Calculated properties

2H-WSe2 (P63/mmc) with Re on 4.17% of the W sites (6.7×10²⁰ cm⁻³), bulk layered crystal, periodic array of neutral dopants, at the undoped r2SCAN+rVV10 lattice, site symmetry mm2, no spin-orbit coupling by r²SCAN on r²SCAN+rVV10 geometries (remark: not checked against measurements; another form is close in energy, and other methods may prefer it) -> fraction of the conduction band edge state on rhenium 7.9 %, difference in conduction band edge energy between spin channels (minority minus majority) -0.076 eV